First-principles data

Calculations on the chromium germanide Cr3Ge [#225] (biaxial ε_∥ = +1%, (111) plane) with TASK yield a magnetic moment of 0.73 μB/atom.

With r²SCAN, we obtain for FeCoPd6 intermetallic [#123] (at a pressure of 10 GPa) a calculated band-gap energy of 0.00 eV.

Calculations on FeNiSn intermetallic [#216] with GGA-PBEsol yield a mass per unit volume of 8.109 g cm⁻³, a mean NN distance of 2.494 angstrom, a lattice parameter a of 5.760 angstrom and an average distance from the Fe site to its 4 nearest neighbors of 2.494 angstrom.

With GGA-PBEsol, we obtain for Pt4Ni3 [R3] (spins alternating (0001) planes) a density of states within about 0.4 eV of the Fermi energy of 1.830 states/eV per atom, a maximum local spin moment of 0.194 μB and a total energy minus that of the run with ferromagnetic starting moments of 31.57 meV per Ni atom.

With r²SCAN, we obtain for Cu3SO4F [#215] a volume per atom of 11.1 Å^3/atom.

With r²SCAN, we obtain for In3AlAs2Sb2 [#25] a heat of formation of -0.32 eV atom⁻¹.

Calculations on molybdenum diselenide (MoSe2) [#187] with DD-RSH-CAM yield a photon energy at which the absorption coefficient reaches 10 μm⁻¹ of 2.130 eV, a reflectivity at 589 nm of 38.73 %, a refractive index at 589 nm of 4.253, an imaginary part of the refractive index at 589 nm of 0.414, a refractive index at 193 nm of 1.831 and an imaginary part of the refractive index at 193 nm of 2.426. Experimentally, MoSe2 (2H, P63/mmc) has a refractive index of 4.8 (at 630 nm, Kramers-Kronig reflectivity).

Calculations on the nickel silver copper oxide NiAg2CuO4 [#10] (biaxial ε_∥ = -0.5%, (001) plane) with CHGNet 0.3.0 (machine-learned potential) yield an E(ε) − E(0) of 0.209 meV per atom and an average in-plane stress (σ_xx + σ_yy)/2 (tensile > 0) of -0.570 GPa.

With WC, we obtain for Fe3Co2Pt intermetallic [#164] a density of states within about 0.2 eV of the Fermi energy of 1.176 states/eV per atom, a spin polarization near the Fermi level of -74.11 % and a maximum local spin moment of 2.829 μB.

Calculations on AuSnBi intermetallic [#107] with r2SCAN+rVV10 yield a heat of formation of 0.08 eV atom⁻¹.

Calculations on LiFeHfZrO6 [#146] with PET-OMat-S (machine-learned potential) (remark: without LO-TO splitting) yield a highest Γ-point phonon frequency of 677 1/cm.

Calculations on C8H5ClN4 [#2] (at a pressure of 1.5 GPa) with r2SCAN+D3(BJ) yield a softest optical mode frequency at q = 0 (negative if unstable) of 37.14 1/cm.

With r2SCAN+rVV10, we obtain for V4ZnC2As [#187] (remark: doubtful: it includes the strain energy of another functional's geometry) a heat of formation of -0.53 eV atom⁻¹.

Calculations on SrZnSn intermetallic [#187] with HSE yield a heat of formation of -0.53 eV atom⁻¹.

Calculations on Fe3Al2 [Fdd2] (-1.6% biaxial strain in the (010) plane) with r²SCAN yield a magnetic moment of 1.38 μB/atom.

With mBEEF, we obtain for ordered Zr0.75Ti0.25Sb [#156] a density of states within about 0.4 eV of the Fermi energy of 0.562 states/eV per atom.

Calculations on ordered Zr2In0.5Ga0.5 [#12] with r²SCAN yield a volume per atom of 21.4 Å^3/atom.

Calculations on lithium hexafluorohafnate (Li2HfF6) [#162] (at a pressure of 3 GPa) with HISS+SOC yield a calculated E_g^dir of 11.24 eV.

Calculations on Y4N2STe2 [#12] with PET-MAD-S 1.6 (machine-learned potential) yield a Hill shear modulus of 35.16 GPa, an isotropic Young's modulus in the Voigt–Reuss–Hill (VRH) scheme of 88.63 GPa, a Poisson's ratio from the Hill-averaged bulk and shear moduli of 0.260, a longitudinal wave velocity of the polycrystalline aggregate of 4.609 km s⁻¹, a shear sound speed (polycrystalline) of 2.623 km s⁻¹ and a Debye temperature derived from elastic moduli of 300.0 K.

With HSE, we obtain for ZrVCu2Sn4 intermetallic [#99] a density of states within about 0.2 eV of the Fermi energy of 0.250 states/eV per atom.

Calculations on Sc6P4SeS [C2] with PET-MAD-S 1.6 (machine-learned potential) (remark: without LO-TO splitting) yield a highest Γ-point phonon frequency of 348 1/cm.

Calculations on the barium aluminum hafnium oxide BaAl2Hf2O8 [#147] with G0W0+BSE yield a refractive index at λ = 589 nm from the Bethe–Salpeter equation of 1.761.

With HSE, we obtain for NiAs-type magnesium telluride [#194] (-0.5% uniaxial strain parallel to [1-100]) a calculated E_g^dir of 2.784 eV, a hole effective mass (harmonic mean over directions) of 0.314 mₑ, an E(ε) − E(0) of -0.088 meV per atom and a uniaxial stress σ (positive in tension) of -0.336 GPa. As measured, unstrained MgTe (zincblende, F-43m) has a band gap of 3.4 eV (direct, low temperature).

With r²SCAN, we obtain for the calcium magnesium sulfide Ca2MgS3 [#164] a volume per atom of 21.3 Å^3/atom.